Simulation summary

When the aqueous cleavage of the Si-Si bond of SiF-Si at a corner of a ten-atom cage cut from silicon and capped with H, as on a (111) face (a cluster model of silicon) by acid hydrolysis with H3O⁺ (3 further explicit waters, etchant at 1 mol/L, associative path) is calculated with PBE0-D3(BJ)/SMD//B3LYP-D4 (remark: this method missed its lab check; in ωB97M-V/SMD it lies below a neighboring minimum, so is no barrier from that side; probably too high, as the hydronium must stay beside the bond), the free energy of the third transition state (2 hydrogen transfers) relative to the isolated reactants at 25 °C is 157.0 kJ mol⁻¹.
When the aqueous cleavage of the Si-O bond of Si(OH)3-OZr(OH)3 (a cluster model of a silicate of Zr) by water (helped by H3PO4) (3 further explicit waters, etchant at 1 mol/L, associative path) is calculated with PBE0-D3(BJ)/SMD//B3LYP-D4 (remark: this method missed its lab check; includes the metal's uptake of water; the metal may hold too few waters; forms with a further bridge, which can be much lower, were left out), the ΔG(TS3, Si–O cleavage) vs. separated reactants at 25 °C is 25.1 kJ mol⁻¹.
When the aqueous cleavage of the Si-Si bond of Si(OH)3-Si(SiH3)3 (a cluster model of silicon) by HF (3 further explicit waters, etchant at 1 mol/L, associative path) is calculated with PBE0-D3(BJ)/SMD//B3LYP-D4 (remark: this method missed its lab check; in ωB97M-V/SMD it lies below a neighboring minimum, so is no barrier from that side), the free energy of the third activated complex (H transfer) relative to the sum of the individual reactant free energies at 25 °C is 26.8 kJ mol⁻¹.
When aqueous-phase Si–Sb bond cleavage of SiF₃–SbH₂ by the OH⁻ anion (cluster model of Si doped with Sb) (3 further explicit waters, etchant at 1 mol/L, associative path) is calculated with ωB97M-V/C-PCM//B3LYP-D4 (remark: this method missed its lab check; in ωB97M-V/SMD it lies below a neighboring minimum, so is no barrier from that side), the free energy of the third activated complex (H transfer) relative to the sum of the individual reactant free energies at 25 °C is -69.6 kJ mol⁻¹.
We ran ωB97M-V/C-PCM//B3LYP-D4 on H₃O⁺-assisted cleavage of the Si–O bond by H₃PO₄ in water for the Si(OSiH₃)(OH)F-OSiH₃ cluster model of SiO₂ (3 further explicit waters, etchant at 1 mol/L, its parts already together, associative path) (remark: this method missed its lab check; in ωB97M-V/SMD it lies below a neighboring minimum, so is no barrier from that side) and found that its ΔG(TS3, Si–O cleavage) vs. separated reactants at 25 °C is 73.5 kJ mol⁻¹.
When aqueous H₂O₂ oxidation, with HF participating, of the Ge–Si bond in a cluster mimicking SiGe (Ge(OH)₃-SiH₃) (3 further explicit waters, etchant at 1 mol/L, its parts already together, multistep oxidation) is calculated with ωB97M-V/C-PCM//B3LYP-D4 (remark: this method missed its lab check; in ωB97M-V/SMD it lies below a neighboring minimum, so is no barrier from that side), the free energy of the third transition state (2 hydrogen transfers) relative to the isolated reactants at 25 °C is -6.3 kJ mol⁻¹.
We ran LC-ωPBE-D3(BJ)/SMD//B3LYP-D4 on the cleavage of the Si-N bond in Si(OH)₃-NHSiH₃ (a Si3N4 model cluster) by aqueous F⁻ (4 further explicit waters, etchant at 1 mol/L, associative path) (remark: this method missed its lab check; in ωB97M-V/SMD it lies below a neighboring minimum, so is no barrier from that side) and found that its free energy of the third activated complex (H transfer) relative to the sum of the individual reactant free energies at 25 °C is 50.9 kJ mol⁻¹ and its ΔG‡ of TS4 (Si–N bond scission) measured from the separated reactants at 25 °C is 36.0 kJ mol⁻¹.
We ran ωB97M-V/C-PCM//B3LYP-D4 on the cleavage of the Si–O bond in the cluster model Si(NH₂)₃–OSiH₃ of silicon oxynitride by HF with HCl in water (3 further explicit waters, etchant at 1 mol/L, its parts already together, associative path) (remark: this method missed its lab check; in ωB97M-V/SMD it lies below a neighboring minimum, so is no barrier from that side) and found that its free energy of the third activated complex (H transfer) relative to the sum of the individual reactant free energies at 25 °C is -87.2 kJ mol⁻¹ and its G(TS5, Si–O cleavage) − G(separated reactants) at 25 °C is -74.7 kJ mol⁻¹.
When Si-H cleavage, Si(CH₃)₃-H cluster for H-rich SiC or SiCO, OH⁻, aqueous (3 further explicit waters, etchant at 1 mol/L, associative path) is calculated with ωB97M-V/SMD//B3LYP-D4 (remark: this method missed its lab check; in ωB97M-V/SMD it lies below a neighboring minimum, so is no barrier from that side), the free energy of the third activated complex (H transfer) relative to the sum of the individual reactant free energies at 25 °C is 30.8 kJ mol⁻¹.
When the aqueous Si(OH)₂F-OSiH₃ + H₃PO₄ reaction (Si–O cleavage, SiO₂ cluster model) (2 further explicit waters, etchant at 1 mol/L, associative path) is calculated with ωB97M-V/C-PCM//B3LYP-D4 (remark: this method missed its lab check; in ωB97M-V/SMD it lies below a neighboring minimum, so is no barrier from that side), the ΔG(TS3, Si–O cleavage) vs. separated reactants at 25 °C is 49.0 kJ mol⁻¹.
When the aqueous Ga(OH)₂(H₂O)-AsH₂ + HF reaction (Ga–As cleavage, GaAs cluster model) (2 further explicit waters, etchant at 1 mol/L, a path on which the metal first binds the new group) is calculated with ωB97M-V/C-PCM//B3LYP-D4 (remark: this method missed its lab check; in ωB97M-V/SMD it lies below a neighboring minimum, so is no barrier from that side; includes the metal's uptake of water; the metal may hold too few waters), the ΔG(TS3, Ga–As cleavage) vs. separated reactants at 25 °C is -7.3 kJ mol⁻¹.
We ran PBE0-D3(BJ)/SMD//B3LYP-D4 on aqueous F⁻-induced Si–Si bond cleavage in SiH₃–SiH₃, a cluster model for silicon (1 further explicit water, etchant at 1 mol/L, associative path) (remark: this method missed its lab check; no saddle was found, so a constrained structure stands in for it; with so few waters the separated reactants lie too high, so the etchant seems too reactive) and found that its free energy of the Si–O bond-forming transition state TS3 relative to the isolated reactants at 25 °C is 58.1 kJ mol⁻¹.
We ran LC-ωPBE-D3(BJ)/SMD//B3LYP-D4 on the aqueous Si(OH)F₂-OSiH₃ + HF reaction (Si–O cleavage, SiO₂ cluster model) (no further explicit waters, etchant at 1 mol/L, associative path) (remark: this method missed its lab check; in ωB97M-V/SMD it lies below a neighboring minimum, so is no barrier from that side) and found that its ΔG(TS3, Si–O cleavage) vs. separated reactants at 25 °C is 22.9 kJ mol⁻¹.
We ran r²SCAN-D4/SMD//B3LYP-D4 on the aqueous cleavage of the Hf-O bond of HfF3-OSi(OH)3 (a cluster model of a silicate of Hf) by F⁻ (3 further explicit waters, etchant at 1 mol/L, a path on which the metal first binds the new group) (remark: this method missed its lab check; includes the metal's uptake of water; the metal may hold too few waters; forms with a further bridge, which can be much lower, were left out) and found that its ΔG(TS3, Hf–O cleavage) vs. separated reactants at 25 °C is -72.5 kJ mol⁻¹.
When Si–Si bond cleavage by water in the Si cluster model Si(SiH₃)F₂-SiH₃ in the aqueous phase (6 further explicit waters, in pure water, associative path) is calculated with r²SCAN-D4/SMD//B3LYP-D4 (remark: this method missed its lab check; in ωB97M-V/SMD it lies below a neighboring minimum, so is no barrier from that side), the free energy of the third transition state (2 hydrogen transfers) relative to the isolated reactants at 25 °C is 49.9 kJ mol⁻¹.
We ran PBE0-D3(BJ)/SMD//B3LYP-D4 on the cleavage of the Si–O bond in the cluster model Si(NH₂)₃–OSiH₃ of silicon oxynitride by HF with H₃PO₄ in water (3 further explicit waters, etchant at 1 mol/L, its parts already together, associative path) (remark: this method missed its lab check; in ωB97M-V/SMD it lies below a neighboring minimum, so is no barrier from that side) and found that its free energy of the third activated complex (H transfer) relative to the sum of the individual reactant free energies at 25 °C is -67.2 kJ mol⁻¹.
We ran LC-ωPBE-D3(BJ)/SMD//B3LYP-D4 on the SiF₃-OSi(OH)₃ + H2O Si-O bond-cleavage step in water with CH3COOH help, on a cluster model of SiO₂ (3 further explicit waters, etchant at 1 mol/L, associative path) (remark: this method missed its lab check; in ωB97M-V/SMD it lies below a neighboring minimum, so is no barrier from that side) and found that its free energy of the third transition state (2 hydrogen transfers) relative to the isolated reactants at 25 °C is 12.6 kJ mol⁻¹.
We ran PBE0-D3(BJ)/SMD//B3LYP-D4 on HCl-induced Ti–O bond scission in TiF₃-OSi(OH)₃ (a cluster representing titanium silicate) in water (3 further explicit waters, etchant at 1 mol/L, its parts already together, a path on which the metal first binds the new group) (remark: this method missed its lab check; no saddle was found, so a constrained structure stands in for it; includes the metal's uptake of water; the metal may hold too few waters; forms with a further bridge, which can be much lower, were left out) and found that its ΔG(TS3, Ti–O cleavage) vs. separated reactants at 25 °C is 13.0 kJ mol⁻¹.